Calculations on cleavage through a sheet of Se on Cu sites in the (111) plane of Cu in Fm-3m (4.52 Se per nm² or 1 per 4 primitive cells of the plane, neutral cell, cut between atomic planes 2.06 Å apart) with PBEsol on rescaled r²SCAN geometries (remark: the same calculation in r2SCAN missed its lab check) yield a change in relaxed cleavage energy per selenium atom (energy of segregation from the crystal to the cleaved surface, negative means embrittlement) of -1.68 eV and a relative shift of the relaxed separation work from the pure-crystal value of -37.1 %.